Ga3O3N (R-3m, No. 166)
functional: GGA-PBEsol
calculated band-gap energy: 1.9 eV

In3CuP2S2 (P-4m2, No. 115)
functional: r2SCAN+rVV10
average volume per atom: 23 A^3/atom

(21-31)-oriented Fe3ZrSi2 surface (P6/mmm, No. 191)
functional: r2SCAN meta-GGA
surface energy γ: 2.2 J/m^2

TiSc4N5 (I4/mmm, No. 139)
functional: r2SCAN+rVV10
bulk modulus K: 230 GPa

ordered In0.125Al0.875As (F-43m, No. 216), temperature: 300, mass of: In, mass: 27.0
functional: Boltzmann equation in r2SCAN+rVV10, with In's mass set to 27
four-phonon scattering fraction for heat-carrying modes at room temperature from the Boltzmann transport equation with r2SCAN and an altered atomic mass for one element: 15.9 %
phonon mean free path at 50% cumulative lattice thermal conductivity at room temperature (BTE, r2SCAN, one element's mass changed): 377.7 nm
κL along a at room temperature (BTE, r2SCAN, one element's mass modified): 60.65 W/m·K
κL along b at room temperature (r2SCAN, phonon BTE, modified mass for one element): 60.65 W/m·K
c-axis lattice thermal conductivity at room temperature from the Boltzmann transport equation in r2SCAN with the atomic mass of one element altered: 60.65 W/m·K

La8Ge5Te (I-4, No. 82)
functional: GGA-PBEsol
magnetic moment: 0.0 μB/atom

Ga4Ba3O9 (P-1, No. 2)
functional: r2SCAN+rVV10
average volume per atom: 17 A^3/atom

ScBaO3 (Pm-3m, No. 221)
functional: r2SCAN, for the best-conducting or the mean polarisation
ħω_p of the lowest plasmon (most conductive polarisation or polarisation average): 1.40 eV